Simulation summary

Within r2SCAN, SrPdGe3 (Fmm2) is found to have a calculated energy gap of 0.00 eV. Experiment gives SrPdGe3 (BaNiSn3 type, I4mm) a band gap of 0 eV (a metal, no gap).